Calculated properties

According to r2SCAN+U, galaxite (MnAl2O4) has a magnetic moment of 0.00 μB per atom.

At the r2SCAN+rVV10 level, monoclinic Cu2InS3 (Cc) shows a magnetic moment of 0.00 μB per atom.

According to PBE, cubic TbPt2Zn (Fm-3m) (remark: 4f moments left out) has a magnetic moment of 0.00 μB per atom.

According to r²SCAN, PbOs2O6 (Pnma) has a magnetic moment of 0.00 μB per atom.